Calculated properties

formula, space group, case, functional, result
α-B, -, "(10-11) surface plane, B-terminated, with B and 2 B beneath", r2SCAN, outer atoms move out from slab middle (B) -0.16 Å
BiNd, "Fm-3m, cubic", "(100) surface plane, BiNd-terminated, with BiNd beneath", r2SCAN+rVV10, outer atoms move out from slab middle (Nd) -0.12 Å; outer atoms move out from slab middle (Bi) 0.10 Å
In6ScY5, "Immm, orthorhombic", "(100) surface plane, In6ScY5-terminated, with In6ScY5 beneath", r2SCAN, outer atoms move out from slab middle (Y) 0.09 Å; outer atoms move out from slab middle (Sc) 0.02 Å
Bi2ErO4Br, "P4/mmm, tetragonal", "(001) surface plane, terminated by half a layer of Br, with Bi beneath", r2SCAN, outer atoms move out from slab middle (Br) -0.27 Å
VS, "Cmcm, orthorhombic", "(010) surface plane, S-terminated, with 2 V beneath", r2SCAN, outer atoms move out from slab middle (S) 0.00 Å
Cs2NiN4O12, "P-1, triclinic", "(001) surface plane, O-terminated, with O and CsN beneath", r2SCAN+U, outer atoms move out from slab middle (O) -0.03 Å
GaInAg2O4, "P-3m1, trigonal", "(10-10) surface plane, AgO2-terminated, with InGa beneath", r2SCAN, outer atoms move out from slab middle (Ag) -0.09 Å
V2O(PO4), I41/amd, "(001) surface, ending in half a plane of V over 2 O", r2SCAN, outer atoms move out from slab middle (V) -0.51 Å